Computed values

## yttrium copper tin silicide (Y3Cu4Sn2Si2) in Immm, orthorhombic
r2SCAN results
Cu–Si nearest-neighbor distance: 2.35 angstrom
Cu–Sn nearest-neighbor distance: 2.66 angstrom
Y–Cu nearest-neighbor distance: 3.02 angstrom
Y–Si nearest-neighbor distance: 3.02 angstrom

## cubic perovskite cesium calcium chloride
r2SCAN+rVV10 results
Ca–Cl nearest-neighbor distance: 2.68 angstrom
Cs–Cl nearest-neighbor distance: 3.79 angstrom